Computed values

Zr<sub>4</sub>MnCu in P4/mcc, #124 was studied in DFT-r2SCAN, where its bulk elastic modulus equals 99 GPa.
Cu<sub>2</sub>CdSiSeS<sub>3</sub> in Cm, #8 was studied in DFT-r2SCAN, where its V/N equals 19.9 Å³ per atom.